Relaxed structures from a DFT study of interstitial O near the interface of amorphous Al2O3 on bixbyite In2O3(001)

They can include metastable forms and reference structures, such as a clean host or a free molecule. Learned potentials proposed many of the starting structures, and made any amorphous part.

A periodic cell (Al44In48O139, charge -2), relaxed in HSE06:
231
Lattice="10.1571 0 0 0 10.1571 0 0 0 26.5713" pbc="T T T"
O 8.793 6.361 0.021
O 6.595 4.102 0.102
O 3.866 9.522 0.298
O 2.054 4.775 0.491
In 7.961 2.704 1.027
In 2.645 7.856 0.968
In 0.07 4.971 1.07
In 0.197 9.895 1.052
In 5.268 0.618 1.217
In 2.697 2.831 1.167
In 5.278 5.446 1.183
In 7.583 7.782 1.171
O 9.304 1.266 2.092
O 6.26 9.121 2.137
O 4.204 4.056 2.234
O 1.096 6.468 2.215
O 3.957 6.822 2.299
O 1.687 9.222 2.436
O 3.65 1.366 2.531
O 8.743 4.133 2.459
O 6.737 6.34 2.51
O 9.03 8.714 2.511
O 6.496 1.762 2.606
O 1.38 3.595 2.684
In 7.78 0.157 3.312
In 2.606 5.258 3.26
In 5.488 7.766 3.645
In 4.903 2.695 3.731
In 9.968 2.677 3.668
In 0.437 7.803 3.667
In 2.657 0.18 3.978
In 7.765 5.225 4.022
O 3.986 8.73 4.747
O 1.329 1.7 4.838
O 6.428 3.685 4.818
O 9.075 6.803 4.801
O 8.73 1.279 4.859
O 3.636 4.146 4.89
O 1.719 6.354 4.887
O 6.766 9.195 4.851
O 9.184 4.038 5.238
O 6.294 6.442 5.219
O 1.243 9.116 5.218
O 4.089 1.342 5.265
In 0.139 0.497 6.215
In 2.672 2.712 6.204
In 7.764 2.698 6.214
In 5.199 4.897 6.215
In 0.145 5.584 6.201
In 2.66 7.769 6.202
In 7.731 7.775 6.193
In 5.212 9.965 6.193
O 6.332 1.355 7.162
O 1.252 4.043 7.19
O 4.086 6.433 7.191
O 9.164 9.116 7.157
O 6.782 4.12 7.542
O 8.717 6.358 7.54
O 3.635 9.194 7.528
O 1.71 1.28 7.572
O 9.105 1.722 7.627
O 1.323 6.805 7.637
O 6.395 8.746 7.612
O 4.014 3.661 7.655
In 7.744 0.156 8.39
In 2.669 5.234 8.419
In 4.859 7.781 8.742
In 9.935 7.774 8.746
In 0.495 2.691 8.753
In 5.558 2.695 8.756
In 2.671 0.151 9.091
In 7.762 5.237 9.078
O 9.107 3.657 9.844
O 6.409 6.81 9.828
O 6.773 1.275 9.91
O 4.009 1.716 9.902
O 3.635 6.365 9.946
O 1.326 8.742 9.857
O 8.716 9.19 9.908
O 1.705 4.109 9.957
O 1.253 1.344 10.336
O 6.359 4.055 10.279
O 9.19 6.415 10.313
O 4.083 9.134 10.293
In 5.187 0.517 11.315
In 2.679 2.662 11.336
In 7.768 2.7 11.257
In 0.136 4.857 11.293
In 5.25 5.591 11.283
In 2.686 7.785 11.28
In 7.728 7.772 11.276
In 0.125 9.974 11.291
O 4.127 4.024 12.15
O 6.296 9.124 12.2
O 9.133 1.344 12.278
O 1.242 6.393 12.326
O 6.405 1.806 12.61
O 8.75 4.097 12.615
O 6.808 6.337 12.598
O 9.107 8.749 12.608
O 1.698 9.13 12.606
O 1.351 3.631 12.713
O 4.038 6.849 12.676
O 3.638 1.272 12.795
In 7.675 0.118 13.408
In 2.732 5.239 13.396
In 4.91 2.708 13.848
In 0.404 7.716 13.772
In 9.99 2.654 13.867
In 5.54 7.704 13.936
In 7.895 5.261 14.164
In 2.578 10.143 14.24
O 0.961 1.151 14.729
O 3.825 4.198 14.806
O 8.916 6.959 14.812
O 7.01 8.921 14.848
O 4.202 9.041 14.953
O 8.619 1.113 15.129
O 6.713 3.566 15.073
O 5.774 1.246 15.192
O 9.358 4.047 15.314
O 6.131 6.112 15.261
O 2.159 6.193 15.251
O 1.121 8.758 15.443
Al 7.241 1.996 15.768
Al 8.05 8.056 15.921
Al 0.022 0.174 16.023
Al 4.767 0.132 16.077
O 3.3 1.112 16.245
Al 6.074 4.718 16.289
Al 3.056 4.875 16.288
O 1.646 3.748 16.44
Al 0.06 4.579 16.747
Al 1.567 7.178 16.68
Al 1.97 2.022 16.949
O 9.145 9.078 16.909
O 4.662 4.074 17.138
O 0.077 6.291 17.122
O 7.121 7.597 17.328
O 0.576 1.125 17.355
O 7.529 4.831 17.404
O 7.255 2.074 17.528
O 5.616 9.908 17.549
O 2.883 6.08 17.64
O 1.386 8.412 18.031
O 9.781 3.793 18.402
Al 7.691 6.315 18.363
Al 8.005 3.396 18.48
Al 5.923 8.31 18.531
Al 9.812 8.402 18.462
O 2.504 2.755 18.567
Al 4.206 3.229 18.6
Al 6.501 0.844 18.7
O 4.184 8.038 18.835
Al 2.616 8.699 19.243
Al 3.56 6.324 19.341
O 6.245 6.583 19.309
O 5.013 1.821 19.394
O 8.922 7.063 19.447
Al 1.096 3.45 19.46
O 6.834 9.444 19.592
O 6.912 3.967 19.722
O 4.259 4.603 19.691
O 2.58 0.217 19.782
O 9.734 9.6 19.809
O 7.687 1.526 19.976
O 2.211 7.26 20.217
O 1.832 4.716 20.423
Al 0.915 0.45 20.464
O 0.391 2.167 20.486
Al 5.955 5.405 20.619
Al 8.168 9.971 20.736
Al 4.051 0.971 20.828
Al 6.55 2.644 20.929
O 4.445 6.454 21.135
Al 8.592 6.893 21.264
Al 3.659 4.149 21.395
Al 1.705 6.165 21.584
O 5.652 1.29 21.748
O 3.106 2.372 21.664
O 7.326 5.781 21.742
Al 9.365 2.427 21.843
O 5.453 4.006 21.783
O 7.884 8.461 21.843
O 3.912 9.571 21.854
O 10.081 6.211 22.021
O 1.303 9.919 22.027
O 9.071 0.696 22.129
O 7.814 3.111 22.093
Al 4.028 7.803 22.217
O 2.673 4.728 22.747
O 0.222 3.557 22.754
O 2.437 7.325 22.812
Al 2.73 0.141 23.082
Al 1.936 3.074 23.095
Al 6.933 4.329 23.091
Al 0.092 0.086 23.381
Al 6.944 8.327 23.392
Al 5.678 1.214 23.504
Al 9.949 5.142 23.497
O 5.234 7.753 23.549
O 1.405 1.419 23.713
O 0.084 8.591 24.045
O 6.829 10.037 24.033
O 4.033 0.998 24.071
O 6.142 2.777 24.156
O 8.415 4.763 24.198
O 6.089 5.412 24.209
Al 1.746 7.769 24.436
O 7.945 7.398 24.482
O 2.51 9.37 24.558
O 0.833 6.047 24.66
O 9.427 1.022 24.834
O 1.798 3.486 24.844
Al 4.859 6.471 24.911
Al 7.463 5.821 25.325
Al 7.908 0.335 25.391
Al 0.587 2.212 25.381
Al 2.393 5.101 25.373
O 3.126 6.882 25.419
Al 9.468 7.783 25.453
Al 5.329 3.348 25.6
O 4.205 4.741 25.613
Al 3.212 0.49 25.658
O 6.04 6.81 26.316
O 4.267 2.077 26.424
O 0.872 8.188 26.429
O 8.569 9.141 26.363
O 1.653 1.214 26.52
O 6.947 1.2 26.528
O 9.732 3.202 26.511

A periodic cell (Al44In48O138), relaxed in r2SCAN:
230
Lattice="10.1571 0 0 0 10.1571 0 0 0 26.5713" pbc="T T T"
O 9.669 3.366 0.016
O 8.896 6.447 0.034
O 6.522 4.158 0.125
O 2.053 4.677 0.341
O 3.896 9.654 0.319
In 2.76 7.926 0.999
In 7.925 2.812 1.115
In 0.287 9.983 1.076
In 5.339 0.688 1.216
In 2.751 2.888 1.238
In 0.142 5.059 1.152
In 7.669 7.856 1.184
In 5.405 5.555 1.297
O 9.357 1.353 2.096
O 6.335 9.197 2.138
O 4.25 4.139 2.238
O 1.249 6.558 2.172
O 4.06 6.9 2.374
O 1.767 9.29 2.432
O 3.708 1.437 2.534
O 8.768 4.223 2.507
O 9.124 8.78 2.506
O 6.54 1.843 2.618
O 6.852 6.441 2.561
O 1.402 3.73 2.696
In 7.846 0.215 3.325
In 2.698 5.339 3.328
In 10.009 2.753 3.697
In 0.503 7.852 3.675
In 5.562 7.854 3.693
In 4.945 2.756 3.766
In 2.708 0.238 4.003
In 7.81 5.29 4.091
O 1.37 1.761 4.836
O 6.464 3.74 4.842
O 9.13 6.872 4.817
O 4.023 8.79 4.777
O 8.768 1.335 4.872
O 3.674 4.197 4.915
O 1.748 6.415 4.899
O 6.82 9.263 4.87
O 1.28 9.173 5.223
O 4.125 1.397 5.282
O 9.221 4.083 5.279
O 6.329 6.497 5.258
In 0.163 0.536 6.226
In 7.787 2.736 6.241
In 2.697 2.752 6.232
In 0.173 5.635 6.232
In 2.683 7.823 6.231
In 7.768 7.826 6.224
In 5.237 10.009 6.225
In 5.23 4.947 6.256
O 6.35 1.394 7.187
O 1.266 4.078 7.209
O 4.096 6.471 7.208
O 9.2 9.15 7.19
O 1.726 1.31 7.585
O 9.116 1.748 7.643
O 6.792 4.145 7.565
O 8.726 6.381 7.56
O 6.412 8.778 7.638
O 3.649 9.239 7.558
O 4.025 3.693 7.683
O 1.341 6.851 7.663
In 7.762 0.182 8.413
In 2.671 5.259 8.443
In 0.498 2.712 8.764
In 5.554 2.705 8.779
In 4.863 7.809 8.762
In 9.933 7.788 8.778
In 2.652 0.162 9.114
In 7.758 5.25 9.096
O 6.398 6.817 9.84
O 6.768 1.267 9.943
O 3.998 1.718 9.925
O 9.091 3.646 9.86
O 1.311 8.754 9.904
O 1.701 4.116 9.987
O 3.624 6.379 9.965
O 8.7 9.203 9.953
O 6.349 4.052 10.302
O 9.167 6.423 10.336
O 4.06 9.136 10.329
O 1.214 1.342 10.363
In 5.173 0.504 11.326
In 2.649 2.645 11.342
In 7.755 2.683 11.276
In 0.099 4.846 11.296
In 5.217 5.579 11.271
In 2.655 7.797 11.304
In 7.702 7.768 11.295
In 0.093 9.964 11.332
O 4.111 3.993 12.161
O 6.249 9.096 12.242
O 1.206 6.392 12.286
O 9.132 1.323 12.391
O 6.392 1.778 12.632
O 8.706 4.085 12.618
O 6.755 6.329 12.607
O 1.313 3.595 12.747
O 3.987 6.828 12.683
O 9.067 8.726 12.669
O 1.637 9.13 12.695
O 3.576 1.25 12.836
In 2.69 5.22 13.339
In 7.623 0.074 13.459
In 4.875 2.672 13.846
In 0.369 7.641 13.807
In 9.948 2.661 13.901
In 5.477 7.676 13.938
In 7.784 5.237 14.145
In 2.533 10.154 14.294
O 3.76 4.181 14.798
O 8.85 6.915 14.846
O 6.927 8.889 14.914
O 4.103 8.932 14.997
O 0.997 1.321 15.091
O 6.608 3.497 15.089
O 1.927 6.181 15.144
O 5.747 1.124 15.156
O 8.616 1.061 15.236
O 9.244 4.075 15.278
O 6.035 6.065 15.268
O 1.067 8.802 15.505
Al 7.16 1.928 15.774
Al 7.958 7.985 15.957
Al 4.747 0.02 16.079
Al 10.079 0.111 16.11
O 3.301 1.057 16.214
Al 2.953 4.818 16.219
Al 5.936 4.661 16.291
O 1.514 3.765 16.423
Al 1.536 7.227 16.599
Al 1.884 1.972 16.723
Al 10.099 4.672 16.662
O 9.093 8.991 16.93
O 4.526 4.033 17.189
O 0.004 6.388 17.153
O 7.372 4.771 17.408
O 2.815 6.108 17.441
O 7.051 7.51 17.383
O 7.087 2 17.523
O 0.628 0.946 17.569
O 5.47 9.78 17.612
O 9.623 3.725 18.17
O 1.414 8.267 18.154
O 2.395 2.646 18.442
Al 7.889 3.312 18.433
Al 7.616 6.212 18.404
Al 9.781 8.126 18.392
Al 5.858 8.207 18.62
Al 6.362 0.767 18.74
Al 4.082 3.131 18.661
O 4.12 7.802 19.006
Al 0.948 3.45 19.143
Al 3.167 6.025 19.162
Al 0.744 0.632 19.348
O 4.892 1.724 19.436
Al 2.619 8.641 19.369
O 6.298 6.564 19.474
O 8.924 6.909 19.456
O 6.766 9.385 19.618
O 9.677 9.499 19.622
O 1.513 5.003 19.694
O 6.984 3.936 19.786
O 4.075 4.55 19.757
O 2.389 0.128 19.889
O 7.672 1.464 19.899
O 0.326 2.163 20.186
O 2.39 7.147 20.539
Al 8.186 9.903 20.667
Al 6.192 5.379 20.756
Al 4.074 0.997 21.021
Al 6.772 2.578 21.02
Al 1.381 5.701 21.291
Al 8.621 6.92 21.262
Al 4.036 4.311 21.591
O 4.733 6.144 21.556
O 3.307 2.549 21.723
Al 3.769 7.564 21.695
O 4.058 9.4 21.706
O 5.758 1.265 21.806
Al 9.679 2.278 21.839
O 7.588 5.648 21.815
O 7.843 8.417 21.811
O 5.73 3.913 21.858
O 9.151 0.513 22.003
O 10.148 6.458 22.04
O 8.052 2.924 22.211
O 0.332 3.946 22.241
O 2.566 4.872 22.368
O 1.006 1.579 22.844
Al 1.903 3.118 22.793
Al 7.157 4.278 23.161
O 2.878 7.707 23.16
Al 0.065 0.2 23.418
Al 10.032 5.269 23.446
Al 7.073 8.421 23.439
Al 5.999 1.267 23.544
Al 3.912 9.248 23.561
O 5.343 8.074 23.839
O 0.183 8.706 23.997
O 7.183 10.137 24.014
O 4.516 0.66 24.215
O 6.298 2.852 24.208
O 6.262 5.515 24.178
O 8.596 4.761 24.266
O 8.093 7.441 24.472
O 1.668 3.49 24.558
O 0.978 6.144 24.583
Al 1.824 7.952 24.601
O 2.492 9.656 24.597
O 9.585 1.168 24.876
Al 4.941 6.538 24.883
O 4.149 4.768 25.147
Al 2.393 5.139 25.276
Al 7.585 5.895 25.331
Al 9.553 7.882 25.449
Al 8.063 0.453 25.465
Al 0.546 2.446 25.533
Al 5.319 3.468 25.53
O 3.23 6.992 25.606
Al 3.311 0.67 25.673
O 4.26 2.203 26.34
O 6.129 6.826 26.335
O 0.971 8.264 26.366
O 8.693 9.23 26.376
O 7.019 1.272 26.55
O 1.683 1.395 26.503

A periodic cell (Al88In96O277), relaxed in HSE06:
461
Lattice="10.1571 10.1571 0 -10.1571 10.1571 0 0 0 26.5713" pbc="T T T"
O 1.579 11.282 0.035
O -0.597 13.358 0.008
O -3.623 4.002 0.176
O -3.737 14.134 0.185
O 1.943 14.665 0.198
O 1.96 4.482 0.282
O -6.291 9.47 0.341
O 3.879 9.472 0.378
In -7.49 7.755 0.922
In 2.683 7.771 0.97
In 0.099 15.099 1.049
In -2.256 2.676 1.135
In 0.09 4.942 1.092
In 0.208 9.814 1.104
In -2.306 12.84 1.139
In 0.22 19.999 1.073
In 2.714 2.772 1.249
In -4.84 5.412 1.212
In -2.554 7.729 1.161
In 7.621 7.758 1.151
In 2.717 12.975 1.213
In 5.362 5.432 1.288
In -4.876 10.713 1.251
In 5.291 10.726 1.266
O -0.834 1.238 2.111
O -3.849 9.082 2.137
O 6.321 9.09 2.136
O -0.857 11.384 2.115
O 1.187 16.584 2.129
O 1.198 6.417 2.154
O -5.966 14.195 2.248
O 4.193 14.194 2.245
O -6.164 6.784 2.301
O 4.012 6.786 2.346
O 1.716 9.148 2.435
O -8.441 9.162 2.404
O -1.4 4.129 2.495
O -3.391 6.316 2.519
O -1.088 8.646 2.49
O -1.418 14.29 2.48
O -3.353 16.505 2.531
O -1.078 18.824 2.474
O -6.496 11.485 2.551
O 3.658 11.505 2.555
O -3.671 11.875 2.639
O 6.503 11.882 2.638
O 1.38 3.616 2.693
O 1.368 13.793 2.66
In 2.651 5.236 3.325
In -2.339 10.273 3.335
In 7.828 10.28 3.334
In 2.647 15.401 3.307
In 0.483 17.91 3.642
In -0.175 2.676 3.699
In -4.648 7.747 3.657
In 0.482 7.749 3.663
In 5.522 7.767 3.674
In -0.18 12.832 3.674
In -5.243 12.833 3.769
In 4.908 12.836 3.766
In -7.497 10.303 3.991
In 2.661 10.318 3.994
In -2.376 5.221 4.057
In -2.358 15.381 4.061
O -6.155 8.717 4.75
O 1.351 1.695 4.84
O -1.057 6.802 4.807
O 4.005 8.73 4.762
O 1.344 11.865 4.836
O -3.715 13.842 4.828
O 6.434 13.836 4.83
O -1.049 16.966 4.806
O 3.659 4.135 4.916
O 1.728 6.357 4.888
O -3.375 9.183 4.854
O 6.788 9.191 4.857
O -1.415 11.432 4.872
O 8.746 11.431 4.872
O 3.649 14.297 4.912
O 1.728 16.513 4.872
O -3.845 6.437 5.233
O 6.321 6.439 5.235
O -8.907 9.107 5.202
O 1.251 9.116 5.215
O -0.96 4.035 5.266
O -6.062 11.488 5.276
O 4.091 11.495 5.285
O -0.948 14.191 5.257
In 0.154 0.494 6.223
In -2.386 2.699 6.231
In 2.687 2.705 6.229
In 0.149 5.589 6.227
In -7.487 7.776 6.211
In -2.409 7.781 6.208
In 2.667 7.785 6.218
In 7.751 7.78 6.21
In -4.93 9.965 6.203
In 5.222 9.97 6.21
In 0.15 10.66 6.224
In -2.38 12.857 6.228
In 2.678 12.867 6.23
In -4.937 15.061 6.241
In 5.211 15.06 6.239
In 0.156 15.744 6.221
O 1.27 4.055 7.199
O -6.066 6.442 7.202
O 4.094 6.446 7.197
O -0.982 9.128 7.175
O -3.82 11.523 7.176
O 6.335 11.522 7.179
O 1.263 14.211 7.217
O -0.981 19.281 7.168
O -6.519 9.209 7.534
O 3.636 9.211 7.548
O -1.044 1.729 7.637
O -3.369 4.129 7.557
O -1.431 6.371 7.553
O 1.329 6.825 7.648
O -3.752 8.758 7.621
O 6.402 8.756 7.62
O -8.444 11.446 7.58
O 1.708 11.449 7.591
O -1.043 11.894 7.644
O -3.358 14.287 7.559
O -1.428 16.523 7.556
O 1.331 16.973 7.636
O -6.131 13.831 7.672
O 4.016 13.829 7.677
In 2.682 5.255 8.428
In -2.41 10.334 8.398
In 7.747 10.33 8.392
In 2.675 15.407 8.438
In -5.303 7.805 8.746
In 0.492 2.716 8.752
In -0.215 7.799 8.757
In 4.854 7.802 8.75
In -4.583 12.872 8.771
In 0.491 12.871 8.773
In 5.564 12.87 8.771
In -0.213 17.946 8.751
In -2.402 5.262 9.086
In -7.484 10.331 9.098
In 2.67 10.334 9.109
In -2.387 15.411 9.095
O -3.755 6.837 9.833
O 6.408 6.833 9.834
O -1.049 3.684 9.855
O 1.318 8.775 9.895
O -1.44 9.228 9.929
O 8.714 9.219 9.917
O -3.367 11.46 9.932
O 6.785 11.453 9.929
O -6.147 11.905 9.921
O 4.01 11.901 9.936
O -1.041 13.838 9.885
O 1.322 18.923 9.857
O 1.702 4.147 9.965
O 3.628 6.401 9.963
O 1.702 14.302 9.997
O 3.623 16.555 9.965
O 1.245 1.383 10.339
O -3.802 4.08 10.298
O -0.979 6.455 10.321
O -6.076 9.167 10.304
O 4.075 9.164 10.314
O -3.792 14.24 10.302
O -0.962 16.603 10.334
O 1.249 11.535 10.363
In -2.383 2.729 11.26
In 2.672 2.711 11.326
In 0.132 4.91 11.28
In -4.918 5.624 11.279
In 5.243 5.623 11.279
In -7.486 7.832 11.291
In -2.446 7.817 11.27
In 2.672 7.839 11.304
In 7.712 7.801 11.266
In 0.109 10.012 11.304
In -4.97 10.712 11.311
In 5.191 10.695 11.314
In -2.378 12.891 11.283
In 0.142 15.059 11.326
In 0.109 20.171 11.271
In 2.675 12.859 11.351
O 6.279 9.149 12.221
O -3.882 9.164 12.218
O -6.032 14.222 12.173
O 4.129 14.215 12.178
O 1.219 6.458 12.347
O -0.995 1.389 12.36
O -0.99 11.544 12.376
O 1.229 16.597 12.408
O -1.429 4.153 12.611
O -3.373 6.399 12.594
O -1.077 8.79 12.633
O -8.48 9.217 12.58
O -3.751 11.996 12.617
O 6.421 11.972 12.617
O -3.363 16.535 12.609
O -1.087 18.948 12.604
O 1.342 3.693 12.711
O -6.142 6.89 12.686
O 4.017 6.891 12.683
O 1.667 9.208 12.674
O -1.396 14.292 12.657
O -6.551 11.503 12.823
O 3.615 11.473 12.844
O 1.371 13.824 12.778
In 2.717 5.295 13.381
In -2.504 10.31 13.425
In 7.674 10.298 13.417
In 2.754 15.444 13.426
In 0.376 7.77 13.799
In -5.253 12.92 13.845
In 4.933 12.884 13.829
In 0.35 17.962 13.782
In -0.198 2.785 13.863
In -4.672 7.781 13.928
In 5.511 7.755 13.925
In -0.156 12.88 13.917
In -2.302 5.351 14.133
In -7.645 10.268 14.22
In -2.292 15.472 14.165
In 2.559 10.23 14.29
O 3.781 4.263 14.823
O 3.916 14.415 14.828
O -1.261 7.019 14.873
O -3.201 8.976 14.867
O 6.985 8.965 14.863
O -1.239 17.131 14.888
O 1.06 1.565 15.025
O -6.023 9.128 14.961
O 4.162 9.061 14.987
O -3.42 3.572 15.063
O 1.056 11.558 15.098
O -3.459 13.759 15.07
O -4.063 6.161 15.236
O -1.483 11.284 15.191
O 8.668 11.297 15.213
O -4.34 11.442 15.169
O 5.785 11.41 15.201
O 0.983 19.289 15.238
O -0.796 4.235 15.282
O 6.085 6.153 15.258
O 2.103 6.304 15.252
O 2.267 16.42 15.33
O -0.82 14.267 15.367
O 1.098 8.901 15.463
Al -2.89 12.196 15.77
Al 7.236 12.161 15.787
Al -2.19 8.101 15.948
Al 7.982 8.075 15.942
Al -5.402 10.377 16.049
Al -0.046 0.21 16.085
Al -0.027 10.339 16.107
Al 4.773 10.3 16.092
Al -4.171 4.724 16.2
O -6.801 11.441 16.227
Al 3.043 4.988 16.289
O 3.33 11.3 16.291
Al -4.159 14.898 16.26
Al 3.139 15.005 16.32
O 1.647 13.995 16.408
O 1.592 3.94 16.518
Al 1.877 2.15 16.574
Al 0.02 4.846 16.688
Al 1.654 7.349 16.669
Al 0.08 14.836 16.745
Al 1.922 12.227 16.774
Al 1.839 17.233 16.838
O -1.049 9.079 16.927
O -1.005 19.182 16.911
O -5.566 14.269 17.148
O 0.094 6.554 17.208
O 4.661 14.181 17.155
O 0.206 16.558 17.211
O -2.762 4.916 17.362
O 7.051 7.595 17.356
O -3.162 7.665 17.356
O -2.702 15.016 17.376
O 0.71 1.099 17.491
O -4.564 10.013 17.536
O -2.819 12.258 17.534
O 2.856 6.186 17.629
O 5.589 9.91 17.578
O 0.627 11.229 17.558
O 7.288 12.235 17.553
O 3.038 16.197 17.709
O 1.489 18.596 17.902
O 1.43 8.51 18.065
Al -0.261 18.146 18.236
O -0.476 4.005 18.259
Al -2.219 3.525 18.374
Al -2.721 6.346 18.39
Al -0.339 8.134 18.359
Al -2.127 13.641 18.433
O -0.349 14.069 18.367
Al -2.627 16.442 18.395
Al -4.357 8.448 18.504
O 2.441 12.969 18.522
O 2.361 2.733 18.568
Al 5.847 8.308 18.57
Al -6.029 13.352 18.583
Al 4.165 13.384 18.639
Al -3.613 11.042 18.694
Al 6.509 10.986 18.718
O -6.048 8.173 18.927
O 4.142 8.021 18.97
Al -8.835 11.311 19.188
Al 0.993 3.769 19.292
O -4.198 6.53 19.285
Al 0.744 10.844 19.3
Al 3.304 6.221 19.411
Al -6.403 6.419 19.378
O 6.178 6.607 19.403
O -1.39 6.964 19.427
Al 2.61 8.74 19.353
Al -7.691 8.816 19.351
O 5.015 11.976 19.414
O -5.036 12.081 19.411
O -1.273 17.005 19.392
Al 1.119 13.728 19.491
O 6.818 9.414 19.588
O -3.369 9.457 19.587
O -0.446 9.525 19.626
O -7.259 10.544 19.601
O -3.265 3.917 19.707
O 4.221 4.549 19.69
O -3.177 14.136 19.731
O 4.228 14.736 19.748
O -0.518 19.392 19.66
O 2.458 10.436 19.775
O -9.381 9.747 20.011
O -2.409 11.634 20.003
O 7.72 11.6 20.046
O 0.34 2.342 20.146
O 1.78 5.064 20.107
O 2.176 17.401 20.133
O 0.31 12.316 20.227
O 2.177 7.409 20.386
Al -4.249 5.298 20.629
O 1.83 14.874 20.638
Al -4.209 15.503 20.618
Al -1.941 9.87 20.666
Al 8.166 9.852 20.71
Al -6.053 11.171 20.796
Al 3.934 11.161 20.809
Al 6.475 12.726 20.919
Al -3.595 12.758 20.898
O 4.316 6.245 21.239
O -5.789 6.356 21.231
Al -1.635 16.967 21.209
Al -1.607 6.806 21.25
Al -0.89 2.283 21.514
Al 3.771 4.215 21.466
O 3.102 12.588 21.549
Al 3.632 14.377 21.518
Al 1.573 16.467 21.479
Al 1.654 6.188 21.633
O -6.976 12.609 21.555
O -2.87 5.708 21.698
Al -0.808 12.438 21.657
O -2.279 8.394 21.797
O 7.841 8.382 21.801
O -6.398 9.514 21.803
O 3.752 9.495 21.799
O -4.503 11.379 21.752
O 5.555 11.37 21.752
O -4.65 14.098 21.796
O 5.446 14.098 21.808
O -2.864 15.873 21.757
O -0.119 6.137 21.991
O 9.17 10.707 21.988
O -0.14 16.333 21.964
O -2.394 2.969 22.083
O -0.997 10.702 22.051
O -2.326 13.153 22.095
Al -6.147 7.749 22.248
Al 3.973 7.71 22.189
O 0.132 3.391 22.506
O 2.452 4.669 22.56
O 0.237 13.557 22.593
Al 1.819 2.872 22.783
O 2.373 17.475 22.772
O 2.409 7.33 22.902
O -8.67 11.163 22.937
Al 1.909 12.955 22.94
O 1.49 11.082 22.962
Al -3.233 4.225 23.092
Al -3.182 14.414 23.094
O 2.797 14.624 23.084
Al 2.939 10.124 23.231
Al -7.212 10.219 23.186
Al 0.009 0.092 23.374
Al -0.2 4.958 23.39
Al -3.204 8.304 23.36
Al 6.913 8.306 23.356
Al 0.002 10.213 23.427
Al -0.178 15.153 23.378
O 5.203 7.73 23.502
O -4.919 7.758 23.532
Al -4.386 11.352 23.505
Al 5.718 11.351 23.498
O 0.121 18.743 23.935
O 0.123 8.557 23.981
O -3.24 10.02 24.012
O 6.893 10.032 23.994
O -6.022 11.101 24.126
O 4.101 11.073 24.143
O -1.728 4.687 24.152
O -4.035 5.392 24.174
O -3.957 12.899 24.179
O 6.163 12.891 24.184
O -1.699 14.885 24.156
O -4.013 15.552 24.188
O -2.189 7.384 24.44
O 0.91 16.015 24.506
O -2.208 17.589 24.45
Al 1.773 17.836 24.494
O 1.668 3.169 24.573
O 0.877 5.851 24.552
Al 1.767 7.691 24.574
O -7.638 9.346 24.602
O 2.509 9.336 24.694
O 1.696 13.16 24.708
O -0.662 1.064 24.762
O -0.663 11.18 24.817
Al 4.833 6.348 24.899
Al -5.295 6.372 24.925
Al 2.412 14.935 25.038
O 4.097 4.572 25.233
Al 2.321 4.861 25.185
Al -2.645 16.011 25.242
Al -2.653 5.808 25.256
Al -0.698 7.771 25.421
Al -2.224 10.486 25.415
Al 7.935 10.524 25.376
O 3.169 16.987 25.386
Al -0.691 17.975 25.393
O 3.143 6.795 25.496
O 4.203 14.781 25.549
Al 0.486 2.257 25.552
Al 0.457 12.359 25.643
Al -4.897 13.427 25.575
Al 5.325 13.411 25.64
Al -6.923 10.619 25.737
Al 3.224 10.625 25.782
O -4.088 6.739 26.3
O 6.031 6.714 26.302
O 0.889 8.054 26.347
O -1.537 9.13 26.345
O 8.637 9.177 26.324
O 0.901 18.24 26.301
O -5.942 12.16 26.436
O -1.348 6.333 26.546
O -8.559 11.322 26.507
O -3.212 11.306 26.547
O 6.952 11.334 26.528
O 4.235 12.148 26.455
O -1.351 16.525 26.532
O -0.544 3.211 26.565
